When Be4PdMg in F-43m is calculated with DFT (r2SCAN), the magnetization M is 0.00 Bohr magnetons per atom.
We ran r²SCAN+U on ZnNiO2 in R-3m and found that its magnetization M is 0.00 Bohr magnetons per atom.
We ran r²SCAN+rVV10 on Sc5SbTe5 in C2/m and found that its magnetization M is 0.00 Bohr magnetons per atom.
We ran r²SCAN+U on Ti2Gd2O7 pyrochlore and found that its magnetization M is 0.00 Bohr magnetons per atom.
When Nb6SiSb in Pm-3 is calculated with DFT (r2SCAN), the magnetization M is 0.00 Bohr magnetons per atom.
We ran DFT (r2SCAN) on Ta5HfC3 in P31m and found that its magnetization M is 0.00 Bohr magnetons per atom.
When Ga2PSe in P42/m is calculated with r²SCAN+rVV10, the magnetization M is 0.00 Bohr magnetons per atom.
We ran hybrid DFT (HSE06) on ZnCdTeS in R3m and found that its magnetization M is 0.00 Bohr magnetons per atom.
When Zn2CuZr in Fm-3m is calculated with DFT (r2SCAN), the magnetization M is 0.00 Bohr magnetons per atom.
When CdMgSb2 in P21/c is calculated with r²SCANh, the magnetization M is 0.00 Bohr magnetons per atom.
When Sn3In3Li2 in R-3m is calculated with DFT (r2SCAN), the magnetization M is 0.00 Bohr magnetons per atom.
When Ba2GeO3(TeO3) in P212121 is calculated with hybrid DFT (HSE06), the magnetization M is 0.00 Bohr magnetons per atom.